First-principles data

When (001) cleavage of tetragonal SiO2 (P42/mnm, No. 136) (rutile-type structure, with a stepped cut in a cell of 5.92 × 5.92 Å) is calculated with r²SCAN+rVV10 on r²SCAN geometries (remark: not checked against measurements; may depend on the slab's thickness), the relaxed work of separation (both faces together, for the lowest structure found in r2SCAN) is 5.02 J/m². When cleavage on the (001) plane of RuO2 (P42/mnm) (rutile-type structure, cut between atomic planes 1.55 Å apart, with Ru and O outermost on both sides) is calculated with PBEsol on rescaled r²SCAN geometries (remark: not checked against measurements), the relaxed work of separation (both faces together, in the 1×1 cell) is 3.92 J/m². When cleavage along a (111) plane doped with Pd at Ir sites in cubic Ir (Fm-3m, No. 225) (3.91 Pd per nm² or 1 per 4 primitive cells of the plane, neutral cell, cut between atomic planes 2.22 Å apart) is calculated with PBEsol on rescaled r²SCAN geometries (remark: not checked against measurements), the relaxed work of separation (both faces together) is 5.00 J/m². We ran r²SCAN+rVV10 on r²SCAN geometries on cleavage along a (100) plane doped with Ru at Cu sites in cubic Cu (Fm-3m, No. 225) (3.92 Ru per nm² or 1 per 4 primitive cells of the plane, neutral cell, cut between atomic planes 1.79 Å apart) (remark: not checked against measurements) and found that its relaxed work of separation (both faces together) is 4.39 J/m². When cleavage on the (100) plane of TiSi (Pnma) (FeB-type structure, axes b < c < a, cut between atomic planes 0.96 Å apart, with Ti outermost on both sides) is calculated with PBEsol on rescaled r²SCAN geometries (remark: not checked against measurements; may be of another magnetic state), the relaxed work of separation (both faces together, in the 1×1 cell) is 5.23 J/m², the rigid work of separation (both faces together, unrelaxed) is 5.85 J/m² and the peak traction (in rigid separation, estimated at r2SCAN's peak opening) is 32.5 GPa.